{"compound": "HfZr3C4", "space_group": "C2/m", "system": "-3% biaxial strain in the (010) plane", "method": "RPBE", "electronic DOS in a window of about ±0.2 eV centered on the Fermi energy [states/eV per atom]": 0.144, "strain-induced change in total energy [meV/atom]": 38.45, "average in-plane normal stress (+ tensile, − compressive) [GPa]": -16.38}